With r²SCAN+rVV10, we obtain for Ir<sub>2</sub>Li<sub>5</sub> (space group P4/mbm, #127) a degree of current spin polarization (negative when minority-spin dominated) of 0.0 %, an rms group velocity of electrons at the Fermi energy of 7.49 10⁵ m/s, a lowest plasma frequency ω<sub>p</sub> along any direction of 1.59 eV, a product of bulk resistivity and electron mean free path of 17.9 10⁻¹⁶ Ω m², a minimum ρλ over the transport axes of 7.2 10⁻¹⁶ Ω m² and a highest ρλ among the transport axes of 68.9 10⁻¹⁶ Ω m².
Calculations on D022 Al<sub>3</sub>Ti with DFT (r2SCAN) yield a degree of current spin polarization (negative when minority-spin dominated) of 0.0 %, a lowest plasma frequency ω<sub>p</sub> along any direction of 4.14 eV, a largest principal plasma frequency of 4.54 eV, a product of bulk resistivity and electron mean free path of 14.4 10⁻¹⁶ Ω m², a ρλ product along the best axis of 14.1 10⁻¹⁶ Ω m² and a highest ρλ among the transport axes of 14.9 10⁻¹⁶ Ω m².
Calculations on TiNbMo2 (space group Fm-3m) with DFT (r2SCAN) yield a degree of current spin polarization (negative when minority-spin dominated) of 0.0 %, a lowest plasma frequency ω<sub>p</sub> along any direction of 7.70 eV, a largest principal plasma frequency of 7.70 eV, a product of bulk resistivity and electron mean free path of 5.2 10⁻¹⁶ Ω m², a minimum ρλ over the transport axes of 5.2 10⁻¹⁶ Ω m² and a highest ρλ among the transport axes of 5.2 10⁻¹⁶ Ω m².
Calculations on Ga<sub>4</sub>CoTi<sub>5</sub> (space group P4/mmm, #123) with DFT (r2SCAN) yield a degree of current spin polarization (negative when minority-spin dominated) of 0.0 %, a lowest plasma frequency ω<sub>p</sub> along any direction of 2.24 eV, a largest principal plasma frequency of 4.02 eV, a product of bulk resistivity and electron mean free path of 14.2 10⁻¹⁶ Ω m², a ρλ product along the best axis of 10.9 10⁻¹⁶ Ω m² and a highest ρλ among the transport axes of 34.9 10⁻¹⁶ Ω m².